DFT results

[DFT-PBE] titanium dioxide-II(100) (Pbcn), 9.2 Å thick layer: IP = 7.76 eV [experiment: TiO2 (anatase, I41/amd): ionisation energy 7.3 eV (valence band maximum relative to vacuum)]
[hybrid DFT (HSE06)] Al₂NP(112̄0) (R3m), 5.2 Å thick layer: IP = 5.73 eV
[HSE06@PBE] monoclinic ZrO2 (P21/c), (001) surface, 10.4 Å film: IP = 8.25 eV
[hybrid DFT (HSE06)] zinc-blende HgSe (F-43m), (110) surface, 4.4 Å film: IP = 5.92 eV [experiment: HgSe (F-43m): ionisation energy 5.8 eV (photoelectric threshold)]